MACE-MPA-0 (machine-learned potential) run on HfTi2Cr (space group Immm) finished: formation energy = 0.03 eV per atom
optB88-vdW run on intermetallic Ti2VAl2 (space group Amm2, orthorhombic) (remark: doubtful: it includes the strain energy of another functional's geometry) finished: formation energy = -0.25 eV per atom